First-principles data

r²SCAN+D3(BJ) gives Sb5Se4 (I4/m, no. 87) an atomic volume of 28.2 Å3/atom.
DFT (r2SCAN) gives As2BaO11Ta2 (R-3m, no. 166) an atomic volume of 15.6 Å3/atom.
DFT (r2SCAN) gives ordered Cs2Cd0.5Zn0.5Sn (C2/m, no. 12) an atomic volume of 45.4 Å3/atom.
DFT (PBEsol) gives Co2Ga2IrMn2Pd (P-4m2, no. 115) (at 8 GPa) an atomic volume of 12.3 Å3/atom.